Computed values

Calculations on the Nb-Mn-Pt-Al compound NbMnPtAl in F-43m with DFT-PBEsol yield a volume of 14 Å³ per atom.
Calculations on the Au-Ag-Pd-In compound AuAgPd2In in R3m with MACE-MPA-0 (machine-learned potential) yield a shear modulus (Hill average) of 24.20 GPa, a Young's modulus (Hill average) of 67.21 GPa, an elastic constant C11 of 124.2 GPa, an elastic constant C12 of 82.05 GPa, an elastic constant C13 of 83.48 GPa and an elastic constant C33 of 168.7 GPa.